DFT results

Calculations on the (10-10) surface of niobium hemicarbide (Nb2C) [P-3m1, no. 164] (film thickness 10.8 Å) with DFT (PBE) yield a vacuum work function of 3.26 eV.